Simulation summary

When yttrium and vanadium co-doped HfO2, monoclinic P21/c polymorph, 6.25% and 6.25% of cation sites respectively (fully relaxed, single Hf28Y2V2O64 SQS) is calculated with r2SCAN+rVV10, the effective coordination number (ECN) of Y is 6.6, the mean bond length at Y sites is 2.246 Å, the effective coordination number (ECN) of Hf is 6.6, the mean bond length at Hf sites is 2.120 Å, the effective coordination number (ECN) of V is 4.4 and the mean bond length at V sites is 1.828 Å.